Calculated properties

Formula  Symmetry  System  Functional  Remark  Surface energy γ [J/m2]
Bi2O2Se  C2/c  (100) surface, 16.5 Å film  BEEF-vdW  doubtful: it includes the strain energy of another functional's geometry  0.23
Sn3Sb2As  #139  (110) surface plane, 12.0 Å thick layer  PBEsol  -  0.33
Mg2Si  #189  (10-10) surface plane, 12.2 Å thick layer  HSE06  doubtful: it includes the strain energy of another functional's geometry  0.93
BaMnP2Se8  #147  (10-10) surface plane, 15.8 Å thick layer  r2SCAN  -  0.15
Zr2Ti3RuN6  #12  (010) surface plane, 4.6 Å thick layer  r2SCAN  -  2.75
La2PtPd2  #71  (001) surface plane, 12.1 Å thick layer  PBEsol  -  1.44
CrMoCN  P-3m1  (11-20) surface, 4.1 Å film  LDA  doubtful: it includes the strain energy of another functional's geometry  3.51
half-Heusler ZrRuSb  -  (110) surface plane, 19.9 Å thick layer  PET-OMat-S (machine-learned potential)  -  1.21
VO2  #87  (100) surface plane, 5.0 Å thick layer  HSE06  doubtful: it includes the strain energy of another functional's geometry  0.52
Fe5As  #65  (010) surface plane, 11.8 Å thick layer  HSE06  doubtful: it includes the strain energy of another functional's geometry  2.52
ordered Hg0.5Zn0.5Te  #122  (110) surface plane, 6.7 Å thick layer  HSE06  -  0.21
Ag2In  #63  (001) surface plane, 9.6 Å thick layer  PET-OMat-S (machine-learned potential)  -  0.51